Simulation summary

formula; symmetry; system; functional; remark; electron effective mass [m_0]
O1-nickel dioxide; P-3m1, trigonal; [0001] axis strained by +3%, remaining dimensions unchanged; LAK; -; 0.92
Rb2PbHfSe4; P2/m, monoclinic; -; SCAN+rVV10; doubtful; 0.56